When the (100) facet of zinc(II) oxide (ZnO) [P4₂/mnm] (8.3-Å-thick slab) is calculated with PBE0@PBE, the computed Eg is 3.69 eV. Experiment gives bulk ZnO (wurtzite, P63mc) a band gap of 3.2 eV.
We ran DFT (LDA) on MgW (100) [Cmmm] (11.8-Å-thick slab) and found that its computed Eg is 0.00 eV.
When the (001) surface of Ti2Cu [I4/mmm] (21.2 Å film) is calculated with WC, the computed Eg is 0.00 eV.
We ran DFT-PBEsol on Cd3SeS2 [Imm2] and found that its computed Eg is 0.77 eV.